Simulation summary

compound, space group, system, functional, remark, result
free-standing 2H-WSe₂ monolayer with Ti at the W site, -, -, r2SCAN+rVV10, -, most stable charge with Fermi level in mid gap -1 e
Si (silicon), "P6₃/mmc, hexagonal", "Te substituting for Si at the I3-type (T2) stacking fault on the (0001) plane, charge 0, relative to its site in the bulk", r2SCAN (VASP), not checked against measurements, "site energy (1.2 Å from the fault's middle, in hexagonal stacking) 0.062 eV; site energy (2.0 Å from the fault's middle, in cubic stacking) -0.031 eV; site energy (4.3 Å from the fault's middle, in cubic stacking) -0.002 eV; site energy (5.1 Å from the fault's middle, in hexagonal stacking) 0.135 eV; site energy (13.8 Å from the fault's middle, in hexagonal stacking) 0.004 eV"
"Pca2_1 Hf₀.₅Zr₀.₅O₂:(La,Ti) with 6.25% La and 3.12% Ti on the cation sublattice and 1.56% charge-compensating V_O on the O sublattice", -, "stress-free, one quasi-random Zr15Hf14La2TiO63 cell, single domain, axis 1 the long one and 3 along the polarization as counted from fluorite", r2SCAN+rVV10, not checked against measurements, piezoelectric constant e33 -1.63 C/m²; piezoelectric constant e31 -1.76 C/m²; piezoelectric constant e32 -1.77 C/m²; piezoelectric constant e15 -0.32 C/m²; piezoelectric constant e24 0.67 C/m²
amorphous Al₂O₃ with 7.2×10¹⁴ OH/cm², -, "reaction SiMe2(C2H4CF3)(NMe2) → SiMe2(C2H4CF3)* + NMe2* (SiMe2(C2H4CF3)(NMe2) = (dimethylamino)dimethyl(3,3,3-trifluoropropyl)silane), 1.11 nm² cell", ωB97M-V//r2SCAN+rVV10, r2SCAN+rVV10 missed its lab check on barriers; crowded by its periodic images; one patch of a glass that a learned potential made; other bonds change too; the slab has a lower form, activation barrier (from the adsorbed state) 1.57 eV; transition-state energy (relative to the separated reactants) -0.02 eV
zinc blende Al₀.₇₅Sc₀.₂₅N in which O replaces 6.25% of the anions and 2.08% of the cation sites are vacant for charge compensation, -, "stress-free, one quasi-random Al35Sc12N45O3 cell", HSE06 on r2SCAN+rVV10 geometries, this method missed its lab check, calculated band gap (counting any defect levels) 3.16 eV
the gas-phase dissociative ionization e⁻ + SiH3Me → SiH3⁺ + CH3 + 2 e⁻, -, -, PBE0-D3(BJ)//ωB97X-D3(BJ), not checked against measurements, thermochemical threshold energy at 0 K 11.85 eV
Ru(dmbd)(CO) adsorbed on Ru(10-11), -, "dmbd: 2,3-dimethylbutadiene", r2SCAN+rVV10//rev-vdW-DF2, the same calculation in rev-vdW-DF2 missed its lab check, "formation energy (against Ru(s), CH4(g), H2O(g) and H2(g)) 4.98 eV"
ordered Hf₀.₅Zr₀.₅O₂, "Pc, monoclinic", "Zn interstitial migration, an ordered alloy, path: the lowest for long-range travel along one line, charge 0", HSE06, a rival form or path lies close; not checked against measurements, migration volume (positive if pressure raises the barrier) 4.4 Å³; slope of the migration barrier with tensile biaxial strain in the (001) plane -138 meV/%; slope of the migration barrier with tensile strain under uniaxial stress along [100] -107 meV/%
zinc blende Si₀.₅Ge₀.₅, "F-43m, cubic", "Pt interstitial, an ordered alloy, in the lowest form on its migration path", PBEsol, not checked against measurements, lowest principal value of the elastic dipole (positive if it expands the crystal) (charge 0) 7.1 eV; middle principal value of the elastic dipole (positive if it expands the crystal) (charge 0) 7.7 eV; highest principal value of the elastic dipole (positive if it expands the crystal) (charge 0) 7.7 eV
O-deficient site (V_O) with added F close to the a-HfO₂/a-InGaZn₄O₇ interface, -, 0.2 Å into the amorphous HfO2 from interface 1, HSE06, one site in one model; the defect moves or rebonds away from this site; a lower structure may be missing; not checked against measurements, "passivation reaction energy (negative if exothermic) exchanging atoms with F2 molecules (Fermi level at mid-gap of amorphous InGaZn4O7) -1.16 eV; passivation reaction energy (negative if exothermic) from HF, releasing 1/2 H2 (Fermi level at mid-gap of amorphous InGaZn4O7) 1.75 eV"
"hydroxylated monoclinic ZrO2(-111), with 4.5 bridging OH per nm²", -, "C atom (in CH3O3S; bonded to 3 H and S) of the adsorbed product of the step OH* + MeSO3H → O3SMe* + H2O, coverage 0.75 per nm²", r2SCAN ΔSCF on r2SCAN+rVV10 geometries, "its lab check passed, but had no case like this; the product may have lower forms", "core-level C 1s binding energy (from the vacuum level of the adsorbate-free surface, calibrated to one measured line) 291.09 eV"
baddeleyite-type hafnia, -, "defect pair of a missing O atom and O-site N, charge 0, spin 1/2, on the O site with 4 Hf at a mean 2.20 Å and the O site with 3 Hf at a mean 2.08 Å, about C1 symmetry, nucleus: Hf with 6 O at 2.03 to 2.23 Å, with the most spin", HSE06, -, net spin on the atom (in its Voronoi cell) 0.288 electrons; net s spin on the atom (in its PAW sphere) 0.005 electrons; net p spin on the atom (in its PAW sphere) 0.009 electrons; net d spin on the atom (in its PAW sphere) 0.114 electrons